Calculated properties

Compound  Space group  Case  Theory  Result
monoclinic RuCo4  C2/m, no. 12  -  DFT (PBEsol)  heat of formation 0.1 eV/atom
W2MoVS8  Pmm2  Fe substituting for W (site 1 of 2), 1 in 4  PBE+D3(BJ)  mean density of states in a window of roughly ±0.4 eV centred on E_F 0.379 states/eV per atom; near-E_F spin polarization 27.57 %; net spin magnetisation per cell 1.493 μB; largest local magnetic moment (spin contribution) 1.340 μB
CuAu-ordered InGaSb2  P-4m2, no. 115  -  MACE-MPA-0 (machine-learned potential)  cell volume per atom 33 Å³/atom
Pb5Ge3Se8  -  sheet  r2SCAN meta-GGA  orientationally averaged effective hole mass (harmonic average) 0.304 m0